| Compound | Space group | Case | Functional | Remark | Result |
|---|---|---|---|---|---|
| Sc3Ru2Al (101) | P4/mmm, no. 123 | 9.2 Å film | r2SCAN+SOC | - | D(E) averaged from about 0.2 eV below to about 0.2 eV above EF 0.694 states/eV per atom |
| AuCu2 (001) | I41/amd, no. 141 | 11.5 Å film | DFT (r2SCAN) | - | D(E) averaged from about 0.2 eV below to about 0.2 eV above EF 0.257 states/eV per atom |
| Ta3Mo (100) | Pmma, no. 51 | 6.9 Å film | r2SCAN+SOC | - | D(E) averaged from about 0.2 eV below to about 0.2 eV above EF 1.137 states/eV per atom |
| TiBi4 (001) | C2/c, no. 15 | 4.5 Å film | HISS | - | D(E) averaged from about 0.2 eV below to about 0.2 eV above EF 0.300 states/eV per atom |
| L12 TiIr3 (311) | - | 5.8 Å film | vdW-DF-C09 | - | D(E) averaged from about 0.2 eV below to about 0.2 eV above EF 0.976 states/eV per atom |
| Y5InTe4 (100) | I4/m, no. 87 | 9.6 Å film | hybrid DFT (HSE06) | - | D(E) averaged from about 0.2 eV below to about 0.2 eV above EF 0.419 states/eV per atom |
| LiYCu2P2 | P-3m1 | (10-10) surface, 6.8 Å film | DFT (PBEsol) | - | D(E) averaged from about 0.2 eV below to about 0.2 eV above EF 0.237 states/eV per atom |
| Ba2AuN2 (010) | C2/c, no. 15 | 8.5 Å film | DFT (PBEsol) | - | D(E) averaged from about 0.2 eV below to about 0.2 eV above EF 0.600 states/eV per atom |
| SrIrZn2 (10-10) | R-3m, no. 166 | 9.9 Å film | hybrid DFT (HSE06) | - | D(E) averaged from about 0.2 eV below to about 0.2 eV above EF 0.296 states/eV per atom |
| La2Rh2In3 | C2/m | (100) surface, 4.7 Å film | DFT (r2SCAN) | - | D(E) averaged from about 0.2 eV below to about 0.2 eV above EF 0.742 states/eV per atom |
| Mg4ScRh5 (110) | P4/mmm, no. 123 | 4.4 Å film | r2SCAN+SOC | - | D(E) averaged from about 0.2 eV below to about 0.2 eV above EF 1.055 states/eV per atom |
| Li2ZnSi | P63/mmc | (0001) surface, 8.1 Å film | DFT (PBEsol) | - | D(E) averaged from about 0.2 eV below to about 0.2 eV above EF 0.107 states/eV per atom |
| Rh3GeBi2 (100) | Cmc21, no. 36 | 11.6 Å film | optB88-vdW | - | D(E) averaged from about 0.2 eV below to about 0.2 eV above EF 0.683 states/eV per atom |
| Sr2Pt2InSn3 (010) | Cm, no. 8 | 11.1 Å film | r2SCAN+SOC | - | D(E) averaged from about 0.2 eV below to about 0.2 eV above EF 0.414 states/eV per atom |
| Sc3CF3 | R-3, no. 148 | 2D slab, 1 layer | r2SCAN+D3(BJ)-ATM | - | D(E) averaged from about 0.2 eV below to about 0.2 eV above EF 0.409 states/eV per atom |
| Zr2Sb (100) | I4/mmm, no. 139 | 4.1 Å film | DFT (r2SCAN) | - | D(E) averaged from about 0.2 eV below to about 0.2 eV above EF 1.276 states/eV per atom |
| ScIrGa (001) | Pnma, no. 62 | 7.5 Å film | DFT (PBEsol) | - | D(E) averaged from about 0.2 eV below to about 0.2 eV above EF 0.828 states/eV per atom |
| TaWN | P4/nmm | - | OFR2 | - | D(E) averaged from about 0.2 eV below to about 0.2 eV above EF 0.261 states/eV per atom |
| Ca3AuSn3Ge2 | P-62m | (10-10) surface, 19.6 Å film | hybrid DFT (HSE06) | - | D(E) averaged from about 0.2 eV below to about 0.2 eV above EF 0.309 states/eV per atom |
| Pd8Cu2In (100) | C2/m, no. 12 | 13.2 Å film | HSEsol | doubtful | D(E) averaged from about 0.2 eV below to about 0.2 eV above EF 0.455 states/eV per atom |
| La3Pt3Ge (010) | P-1, no. 2 | 10.9 Å film | r2SCAN+SOC | - | D(E) averaged from about 0.2 eV below to about 0.2 eV above EF 0.727 states/eV per atom |
| MnAuAg (110) | I4mm, no. 107 | 4.7 Å film | DFT-LDA | - | D(E) averaged from about 0.2 eV below to about 0.2 eV above EF 0.544 states/eV per atom; spin polarization around the Fermi energy -42.03 %; largest on-site spin moment 4.135 μ_B |
| MoIr2Al | P4/mmm, no. 123 | - | DFT (PBEsol) | - | D(E) averaged from about 0.2 eV below to about 0.2 eV above EF 0.302 states/eV per atom; avg. Fermi velocity vF 6.809 10⁵ m/s; modulus of rigidity (Hill average) 169.1 GPa; polycrystalline Young's modulus (Hill) 424.5 GPa; elastic constant C11 564.2 GPa; elastic constant C12 117.5 GPa |
| Mg3Pd (11-20) | P63/mmc, no. 194 | 4.6 Å film | SCAN+rVV10 | doubtful | D(E) averaged from about 0.2 eV below to about 0.2 eV above EF 0.426 states/eV per atom |